compound, symmetry, theory, remark, magnetic moment [Bohr magnetons per atom]
double perovskite cesium sodium iron chloride, -, PBE0, in its own antiferromagnetic order, 0.00
KEuGeS4, P21, DFT-PBE, -, 0.86